First-principles data

Crystal & Functional & Remark & RI at 1550 nm \\
\hline
amorphous Ge42As20S38 & r2SCAN with HSE06's shift & a learned potential made the glass & 3.342 \\
amorphous Ge29In19As10Te42 & r2SCAN with HSE06's shift & a learned potential made the glass & 4.644 \\
amorphous As10Te78Se12 & r2SCAN with HSE06's shift & a learned potential made the glass & 4.607 \\
amorphous As41Se59 & r2SCAN with HSE06's shift & a learned potential made the glass & 2.903 \\
amorphous P11Te89 & r2SCAN with HSE06's shift & a learned potential made the glass & 4.988 \\
non-crystalline Ge$_{48}$Te$_{15}$Se$_{37}$ & r2SCAN with HSE06's shift & a learned potential made the glass & 4.128 \\
amorphous As48Si8Se26Te18 & r2SCAN with HSE06's shift & a learned potential made the glass & 3.276 \\
non-crystalline Ge$_{17}$Sb$_{18}$Te$_{65}$ & r2SCAN with HSE06's shift & a learned potential made the glass & 4.844 \\
non-crystalline Ge$_{40}$Sb$_{20}$Se$_{40}$ (at.%) & r2SCAN with HSE06's shift & a learned potential made the glass & 4.248 \\
amorphous Ge25Sb25Se28Te22 & r2SCAN with HSE06's shift & a learned potential made the glass & 4.233 \\
amorphous P12Se88 & r2SCAN with HSE06's shift & a learned potential made the glass & 2.663 \\
amorphous Sb18As8Te47Se27 & r2SCAN with HSE06's shift & a learned potential made the glass & 4.436 \\
non-crystalline Ge$_{11}$As$_{11}$Te$_{16}$Se$_{62}$ & r2SCAN with HSE06's shift & a learned potential made the glass & 2.881 \\
amorphous Sb15Si14Se71 & r2SCAN with HSE06's shift & a learned potential made the glass & 2.596 \\
non-crystalline In$_{10}$Ge$_{23}$Te$_{67}$ & r2SCAN with HSE06's shift & a learned potential made the glass & 4.480 \\
non-crystalline Ge$_{27}$Sb$_{19}$Se$_{54}$ & r2SCAN with HSE06's shift & a learned potential made the glass & 3.403 \\
amorphous Si23Ge13Te35Se29 & r2SCAN with HSE06's shift & a learned potential made the glass & 2.756 \\
non-crystalline Ge$_{46}$Se$_{54}$ & r2SCAN with HSE06's shift & a learned potential made the glass & 3.216 \\
amorphous Ge50As17Se33 & r2SCAN with HSE06's shift & a learned potential made the glass & 4.167 \\
non-crystalline Ge$_5$As$_{14}$Sb$_{28}$Se$_{53}$ & r2SCAN with HSE06's shift & a learned potential made the glass & 3.281 \\
non-crystalline Ge$_{20}$Si$_{12}$As$_5$Se$_{63}$ & r2SCAN with HSE06's shift & a learned potential made the glass & 2.444 \\
amorphous As23Sn12Te65 & r2SCAN with HSE06's shift & a learned potential made the glass & 4.839 \\
non-crystalline Sb$_{33}$Te$_{54}$Se$_{13}$ & r2SCAN with HSE06's shift & a learned potential made the glass & 4.822 \\
non-crystalline Ge$_{11}$As$_{19}$Se$_{70}$ & r2SCAN with HSE06's shift & a learned potential made the glass & 2.605 \\
amorphous Ge12Se64Te24 & r2SCAN with HSE06's shift & a learned potential made the glass & 3.054 \\
non-crystalline Si$_{24}$Te$_{10}$Se$_{13}$S$_{53}$ & r2SCAN with HSE06's shift & a learned potential made the glass & 2.131 \\
non-crystalline Ge$_{20}$Si$_{13}$Te$_{67}$ & r2SCAN with HSE06's shift & a learned potential made the glass & 3.723 \\
non-crystalline Ge$_{12}$Sb$_{11}$Te$_{77}$ & r2SCAN with HSE06's shift & a learned potential made the glass & 4.865 \\
amorphous In10S71Se19 & r2SCAN with HSE06's shift & a learned potential made the glass & 2.262 \\
non-crystalline Sb$_{25}$Te$_{40}$Se$_{35}$ & r2SCAN with HSE06's shift & a learned potential made the glass & 4.223 \\
non-crystalline Ga$_6$Ge$_{13}$Sb$_{28}$Te$_{53}$ & r2SCAN with HSE06's shift & a learned potential made the glass & 5.016 \\
non-crystalline Ge$_{26}$Te$_{74}$ & r2SCAN with HSE06's shift & a learned potential made the glass & 4.467 \\